First-principles data

| Compound | Case | Theory | Remark | Result |
|---|---|---|---|---|
| dissociation of aqueous [Ta(H3SiO4)(OH)4(H2O)] into H⁺ and [TaO(H3SiO4)(OH)3(H2O)]⁻ | ligand, in any protonation state: silicate | ωB97M-V/C-PCM//B3LYP-D4 with no outer waters and a literature proton hydration energy | the same calculation in ωB97M-V/SMD missed its lab check | acid ionization constant (pK_a) at 25 °C 6.1 |
| aqueous equilibrium [MoOCl(OH)3(H2O)]⁻ ⇌ [MoO2Cl(OH)2]²⁻ + H2O + H⁺ | - | r2SCAN-D4/SMD//B3LYP-D4 with no outer waters and a literature proton hydration energy | the same calculation in ωB97M-V/SMD missed its lab check; the method's mean absolute error on like measurements is 4.0 log units | acid ionization constant (pK_a) at 25 °C 13.9 |
| dissociation of aqueous [WO(C2O4)(OH)2(H2O)] into H⁺ and [WO2(C2O4)(OH)(H2O)]⁻ | ligand, in any protonation state: oxalate | PBE0-D3(BJ)/SMD//B3LYP-D4 with no outer waters and a literature proton hydration energy | the same calculation in ωB97M-V/SMD missed its lab check; the method's mean absolute error on like measurements is 4.1 log units | acid ionization constant (pK_a) at 25 °C -3.7 |
| the aqueous equilibrium [NbOF(OH)3(H2O)]⁻ ⇌ [NbOF(OH)4]²⁻ + H⁺ | - | DLPNO-CCSD(T)/CBS//B3LYP-D4 plus ωB97M-V/SMD solvation with no outer waters and a literature proton hydration energy | the same calculation in ωB97M-V/SMD missed its lab check; the method's mean absolute error on like measurements is 4.4 log units | acid ionization constant (pK_a) at 25 °C 16.0 |
| ionization equilibrium [NiF(H2O)5]⁺ ⇌ H⁺ + [NiF(OH)(H2O)4] in aqueous media | - | PBE0-D3(BJ)/SMD//B3LYP-D4 with no outer waters and a literature proton hydration energy | the same calculation in ωB97M-V/SMD missed its lab check; the method's mean absolute error on like measurements is 4.1 log units | acid ionization constant (pK_a) at 25 °C 13.7 |
| aqueous equilibrium [CuF3(H2O)3]⁻ ⇌ [CuF3(OH)(H2O)]²⁻ + H2O + H⁺ | - | ωB97M-V/SMD//B3LYP-D4 with 12 explicit outer waters | this method missed its lab check; the method's mean absolute error on like measurements is 1.6 log units | acid ionization constant (pK_a) at 25 °C 9.3; standard free energy of reaction (ΔG°_r, 25 °C) 52.9 kJ/mol |
| dissociation of aqueous [SbCl2(OH)(H2O)] into H⁺ and [SbCl2(OH)2]⁻ | - | LC-ωPBE-D3(BJ)/SMD//B3LYP-D4 with no outer waters and a literature proton hydration energy | the same calculation in ωB97M-V/SMD missed its lab check; the method's mean absolute error on like measurements is 4.1 log units | acid ionization constant (pK_a) at 25 °C 3.1 |
| aqueous-phase conversion of [SiF4(OH)(H2O)]⁻ to [SiF4(OH)2]²⁻ with release of H⁺ | - | ωB97M-V/SMD//B3LYP-D4 with 12 explicit outer waters | this method missed its lab check; the method's mean absolute error on like measurements is 1.6 log units | acid ionization constant (pK_a) at 25 °C 8.8; standard free energy of reaction (ΔG°_r, 25 °C) 50.5 kJ/mol |